Simulation summary

Compound, Space group, Method, Pa–Te nearest-neighbor distance [Å], Ac–Te nearest-neighbor distance [Å], Rb–Te nearest-neighbor distance [Å]
Rb3Ac2PaTe6, C2/m, r2SCAN+rVV10, 3.20, 3.33, 3.62